Calculations on S3Sn in P4/mmm, No. 123 with vdW-DF3-opt1 yield a volume of 20.4 Å³/atom.

Calculations on NO2TaZn in I4/mcm, No. 140 with r²SCAN+D3(BJ) yield a hole mass (harmonic mean over directions) of 0.403 m_e.